Simulation summary

crystal; space group; case; method; result; observed
LuTi₂Ga₄; No. 139; uniaxial strain ∥ [001]: +3.6%; HSE06; lowest q = 0 optical phonon frequency ν_opt (minus sign if imaginary) 65.07 cm^-1; -
iron chromium sulfide; No. 12; under biaxial strain of -2.4% in the (001) plane; r²SCAN; lowest q = 0 optical phonon frequency ν_opt (minus sign if imaginary) 144.7 cm^-1; -
magnesium oxide; No. 225; shear strain of +3% between the [001] and [110] directions; LDA; "lowest q = 0 optical phonon frequency ν_opt (minus sign if imaginary) 412.5 cm^-1; average ε_∞ 3.100; mean long-wavelength refractive index 1.761"; "unstrained MgO (Fm-3m): electronic permittivity 2.95 (table mostly at 300 K); unstrained MgO (periclase, Fm-3m): refractive index 1.73 (single crystal, visible)"
La₂AgMg; No. 38; -; r²SCAN; lowest q = 0 optical phonon frequency ν_opt (minus sign if imaginary) 67.13 cm^-1; -